Calculated properties

r2SCAN+rVV10 run on Cl-covered Rh(111) at a coverage of 4.0 Cl atoms/nm², starting from the clean surface, removal of one surface atom as RhCl3(g), 0.75 nm² supercell (remark: not checked against measurements; an upper bound; its electronic state is in doubt; r2SCAN+rVV10's magnetism here may be an artefact) finished: removal energy at the easiest site found, with any ligands taken from the surface = 8.44 eV
DFT-r2SCAN run on amorphous In-Ga oxide (In:Ga = 2:1), O atom (bonded to 1 In and 2 Ga; 2.67 Å from the defect) at interstitial H (charge -1; as a hydroxyl; nearest metals In at 2.4 Å, In at 2.5 Å, In at 2.5 Å, In at 2.6 Å and Ga at 3.0 Å) (remark: not checked against measurements; a learned potential made the glass; metals trap two of the electrons, and in HSE06 such forms are almost never as stable as charge +1; includes a lasting rearrangement of the glass; without the cell's charged background, about 0.2 eV higher per unit of positive charge; with the core hole its sign may differ) finished: initial-state O 1s binding energy relative to the average for oxygen in the defect-free film = 0.30 eV, initial-state O 1s core-level binding energy shift relative to the same atom in the defect-free structure = -0.25 eV
r2SCAN + one-dimensional multiphonon theory with HSE06 coupling run on 4H-SiC [P63mc], Cl on C's site next to a vacancy of Si, on the hexagonal site of C and the quasi-cubic site of Si, net spin 1 μB at charge 0 and 0 μB at charge -1 (remark: other routes probably dominate; such values missed their lab check badly, and real capture can be far faster) finished: direct multiphonon electron capture cross-section at 300 K, charge state 0 = 4.1e-18 cm²
r2SCAN+rVV10 run on Y2O3(111) (bixbyite phase, hydroxylated, 3.1 μ-OH/nm²) + 3.1 adsorbed HCl/nm², removal of one surface atom as H2O(g), 1.94 nm² supercell (remark: not checked against measurements; a rebuilt layer, which a real surface needn't reach; an upper bound) finished: removal energy at the easiest site found, with any ligands taken from the surface = 0.97 eV
DFT-r2SCAN run on wurtzite zinc(II) oxide, Re dopant on a Zn site, M_tot = 2 μ_B at q = +3, M_tot = 3 μ_B at q = +2 (remark: from an extrapolated curve; such barriers missed their lab check, and real ones can be far lower) finished: classical activation energy for electron capture at charge +3, from the CC diagram = 0.21 eV, Marcus barrier for conduction-band electron capture by the +3 charge state = 0.23 eV, hole capture barrier from Marcus theory (initial charge state +2) = 0.01 eV
r2SCAN+rVV10 run on unsupported 6-cation-layer ZrO2 (101) slab cleaved from the tetragonal P42/nmc phase, indexed on a 3.6 × 3.6 × 5.2 Å cell, with 2 H2O taken up on each face, doped with 1 Ge for Zr per 45 Å² cell, dopants in the second cation layer (remark: not checked against measurements) finished: mean effective co-ordination number of germanium = 4.0, average bond length around germanium = 1.799 Å, mean net atomic charge of Ge from Bader analysis = 2.46 e, average change in bond vectors far from the dopants = 0.03 Å
rev-vdW-DF2 run on hydroxylated α-Al2O3(0001), with 15.3 bridging OH per nm², band of the bend of CH bonded to two C and Ru (the 2nd highest in wavenumber of 7 such; one mode per cell) at the reacting site after the step Ru(chd)(CO)3 → Ru(chd)(CO)2* + CO (chd = 1,3-cyclohexadiene), 1.4 nm² cell (remark: such values missed their lab check in r2SCAN+rVV10; the product may have lower forms) finished: harmonic vibrational frequency = 1321 cm⁻¹
r2SCAN+rVV10 run on polar orthorhombic (Pca21) ZrO2 with Nd on 6.25% of the cation sites and compensating vacancies on 1.56% of the O sites, clamped to the polar phase's (111) plane at 0% biaxial strain, in its own lowest orientation, one quasi-random Zr30Nd2O63 cell finished: ECN of Nd = 6.5, mean bond distance of Nd to its bonded neighbours = 2.352 Å, ECN of Zr = 6.6, mean bond distance of Zr to its bonded neighbours = 2.144 Å, ECN of O = 3.3, mean bond distance of O to its bonded neighbours = 2.149 Å
DFT-r2SCAN run on m-zirconium oxide, As dopant on a Zr site, M_tot = 1 μ_B at q = -2, M_tot = 0 μ_B at q = -3 (remark: one charge is never the lowest (negative U); the same atoms are lower as another defect; from an extrapolated curve; such barriers missed their lab check, and real ones can be far lower) finished: Marcus barrier for conduction-band electron capture by the -2 charge state = 0.19 eV
RPBE on rescaled rev-vdW-DF2 geometries run on Sc substituting for one Ti atom at a depth of 1.3 Å in Al-terminated Al3Ti(110) (remark: the same calculation in rev-vdW-DF2 missed its lab check on pure metals) finished: substitution energy of Sc for Ti relative to bulk Sc and bulk Ti = 0.20 eV, segregation energy relative to the equivalent site 4.0 Å below the surface (negative if this site is favored) = -0.01 eV
DFT-r2SCAN run on monoclinic hafnium dioxide, H–Ta complex (H_i–Ta_Hf), spin state with total moment 1 μB for defect charge +1 and 0 μB for defect charge 0, metastable form of the defect at charge +1 (remark: one charge is never the lowest (negative U); one vibration describes it poorly; the host also self-traps holes; from an extrapolated curve; such barriers missed their lab check, and real ones can be far lower) finished: classical h⁺ capture barrier (CCD curve crossing, q_initial = 0) = 0.02 eV, hole capture barrier from Marcus theory (initial charge state 0) = 0.02 eV
LAK on r2SCAN geometries run on In2O3 (Ia-3) with Lu on 1.56% of the In sites (4.8×10²⁰ cm⁻³), periodic array of neutral dopants, site beside 6 O, at the undoped r2SCAN lattice, site symmetry 2, no spin-orbit coupling (remark: not checked against measurements; another form is close in energy, and other methods may prefer it) finished: energy shift of the top of the valence band on doping, with the cores of the host atoms lined up = -0.005 eV, VBM spectral weight = 98 %, Lu-projected weight of the valence-band edge = 0.1 %, change in CBM energy due to doping, with the host atom cores as reference = 0.040 eV, CBM spectral weight = 99 %, fraction of the conduction band edge state on lutetium = 0.5 %
optB88-vdW//rev-vdW-DF2 run on IrF6 adsorbed on Ir(211) precovered with 7.3 O per nm², 1.09 nm² cell (remark: the same calculation in rev-vdW-DF2 missed its lab check on clean surfaces; the layer rearranges into a higher form than its reference, and a lower one may exist) finished: adsorption energy, with more negative values meaning stronger binding = -1.75 eV
DFT-PBEsol run on polar orthorhombic Hf0.5Zr0.5O2 (space group 29) with cation-site Pr at 6.25% and compensating O vacancies on 1.56% of the O sublattice, fully relaxed, single Hf15Zr15Pr2O63 SQS (remark: not checked against measurements) finished: direction-averaged optical permittivity = 5.28
DFT-HSE06 run on cubic diamond (carbon), substitutional Pd impurity, defect charge -1, electron spin 3/2, local symmetry close to T_d finished: integrated spin density summed over all C sites = 2.13 electrons, integrated spin density summed over all Pd sites = 0.87 electrons
DFT-HSE06 run on β-Ga2O3 [C2/m], Mg on Ga's site next to interstitial Ga, charge +1, spin 1/2, on the Ga site with 6 O at a mean 2.00 Å, about C1 symmetry, nucleus: Ga with 4 O at 1.82 to 2.02 Å and 1 Ga at 2.48 Å, part of the defect, 2.48 Å from the atom with the most spin (remark: this charge is never the stable one; the isotropic part lacks core polarization) finished: ⁶⁹Ga principal hyperfine coupling constant (smallest in magnitude) = 701 MHz, middle principal value of A(⁶⁹Ga) by magnitude = 708 MHz, largest-magnitude principal value of the ⁶⁹Ga hyperfine tensor = 846 MHz
r2SCAN+rVV10 on rescaled r2SCAN geometries run on cubic tungsten mononitride (WN) [Pm-3m], V_N–O complex, O coordinated by 4 W (remark: not checked against measurements; the lowest interstitial has a host atom off its site, which may take a high barrier to reach; in the undisturbed crystal it would dissolve less, bind to vacancies much more strongly and perhaps move faster) finished: interstitial O–vacancy binding energy without zero-point correction (positive = attractive) = 3.16 eV, E_b(O–vacancy) for interstitial O (positive = bound, incl. r²SCAN ZPE) = 3.16 eV
HSE06-D3(BJ)//r2SCAN+rVV10 with a ωB97M-V cluster correction run on α-cristobalite SiO2(101) with 4.9 single silanols per nm², reaction O-AlCl2* + N2H4 → O-AlCl(NHNH2)* + HCl (co-reactant's ligand exchange; following O-H* + AlCl3 → O-AlCl2* + HCl; the grafted Al is bonded to one O and one OH of the surface), 1.63 nm² cell (remark: not checked against measurements) finished: overall reaction energy ΔE (isolated reactants → isolated products) = 0.65 eV
r2SCAN+rVV10 run on amorphous InGaZnO4, reaction Zn-O + H2 → Zn-H + H-O of one molecule with one Zn-O bond, at one 1.99 Å bond picked as typical, with the attacked Zn bonded to 4 O, and the leaving O to 3 Zn and 1 In at angles of 107°, 108° and 126° to the bond (remark: this method missed its lab check on reaction energies; a learned potential made the glass; other bonds change too; the search is unsure in glasses with a metal; reducing the cations instead may be far more favourable) finished: ΔG_r (T = 25 °C, p_i = 1 bar for every gas) = 1.76 eV, ΔG_r (T = 400 °C, p_i = 1 bar for every gas) = 2.27 eV, ΔG_r (T = 900 °C, p_i = 1 bar for every gas) = 2.94 eV
DFT-HSE06 run on wurtzite AlN [P63mc], Ti on Al's site next to Zn on Al's site, charge -1, spin 1/2, about Cs symmetry, nucleus: N with 2 Al at 1.84 Å, 1 Ti at 1.90 Å and 1 Zn at 2.05 Å, 1.9 Å from the atom with the most spin finished: PAW-sphere p spin population of the atom = -0.016 electrons
r2SCAN+rVV10 run on (001)-oriented SnF4 surface, ligand transfer F* + Ga(CH3)3 → CH3* + GaF(CH3)2, which hands CH3 to a top Sn atom (originally bonded to 6 F), 1.65 nm² supercell finished: C-Sn separation at the saddle point (bond formed in the reaction) = 2.99 Å, Ga-F separation at the saddle point (bond formed in the reaction) = 2.19 Å, Ga-C separation at the saddle point (bond broken in the reaction) = 2.04 Å, F-Sn separation at the saddle point (bond broken in the reaction) = 1.93 Å, lower bound on the imaginary-mode wavenumber of the transition state = 117 cm⁻¹
CCSD(T)//ωB97X-D3(BJ) run on gas-phase reaction SnCl2I2 + HI → SnClI3 + HCl finished: ΔH_r(T = 298 K) = -24.2 kJ/mol
r2SCAN+rVV10//rev-vdW-DF2 run on the reaction HfCp2(NH)* → HfCp(NH)* + (Cp)* on Hf/N-terminated HfN(100) (remark: the same calculation in rev-vdW-DF2 missed its lab check; an adsorbate's ring lies on the surface, and has nearly left its metal) finished: activation energy from the adsorbed reactant = 0.25 eV
DFT-r2SCAN run on non-crystalline In-Ga oxide of metal composition In:Ga = 1:2, O atom (bonded to 2 In and 1 Ga; 3.10 Å from the defect) at an O vacancy (charge 0; the missing O was bonded to 1 In and 2 Ga; nearest metals Ga at 1.5 Å, In at 1.5 Å, Ga at 2.5 Å, Ga at 3.3 Å and In at 3.4 Å) (remark: not checked against measurements; a learned potential made the glass; with the core hole its sign may differ) finished: initial-state O 1s binding energy relative to the average for oxygen in the defect-free film = 0.14 eV, initial-state O 1s core-level binding energy shift relative to the same atom in the defect-free structure = 0.08 eV